Calculated properties

NiSc, film, in (110) orientation,, ~9 Å thick, outermost Ni replaced by Pd by GGA-PBEsol => density of states within about 0.2 eV of the Fermi level 0.676 states/eV per atom
Ga<sub>5</sub>Co<sub>2</sub>Ba(010) surface (Immm), 13.7 Å thick layer by HSE => density of states within about 0.2 eV of the Fermi level 0.369 states/eV per atom
Ni<sub>3</sub>CoFe(001) surface (Cmcm), 5.2 Å thick layer by HISS (remark: doubtful: the cells may be in different spin or electronic states, so their differences needn't come from the stated change) => density of states within about 0.2 eV of the Fermi level 0.208 states/eV per atom, spin polarisation near the Fermi level 8.26 %, largest spin moment on one atom 3.452 μB
Sc<sub>3</sub>CF<sub>3</sub> (R-3), free-standing 2D crystal, 2L by r2SCAN+D3(BJ)-ATM => density of states within about 0.2 eV of the Fermi level 0.429 states/eV per atom
Ga<sub>2</sub>Gd (P6/mmm) by r2SCAN-L => density of states within about 0.2 eV of the Fermi level 0.420 states/eV per atom, mean Fermi velocity 5.650 10⁵ m/s, spin polarisation near the Fermi level -9.84 %, largest spin moment on one atom 6.814 μB
PdIn4 (P4/nbm), (101) surface, 4.3 Å film by DFT-LDA => density of states within about 0.2 eV of the Fermi level 0.444 states/eV per atom
WSb<sub>2</sub>S(010) surface (C2/m), 7.9 Å thick layer by HSE => density of states within about 0.2 eV of the Fermi level 0.424 states/eV per atom
Fe<sub>2</sub>Sr<sub>2</sub>OSe<sub>2</sub>F<sub>2</sub>(100) surface (I4/mmm), 8.0 Å thick layer by HSE (remark: doubtful: the run may have ended in a false, metastable or unconverged electronic or spin state) => density of states within about 0.2 eV of the Fermi level 0.107 states/eV per atom, spin polarisation near the Fermi level 49.13 %, largest spin moment on one atom 3.380 μB